We ran B3LYP-D4/C-PCM with no outer waters on [Cd(NH₂OH)₂(H₂O)₅]²⁺(aq) (distorted pentagonal bipyramidal, singlet, ligand bound by 1 O on N and 1 amine N, protonated at O on N and amine N; ligand, in any protonation state: hydroxylamine) and found that its bond length from Cd to the ligand's amine N is 2.326 Å, its bond length from Cd to the ligand's O on N is 2.464 Å, its shortest bond length from Cd to water is 2.328 Å and its longest bond length from Cd to water is 2.521 Å. We ran scalar-relativistic LDA on the H–Ru pair (neutral atoms, isolated) (head-on impact, CM-frame energies, lowest electronic state obtained) (remark: not checked against measurements) and found that its distance of closest approach (at 1000 eV) is 0.1885 Å and its distance of closest approach (at 3000 eV) is 0.101 Å.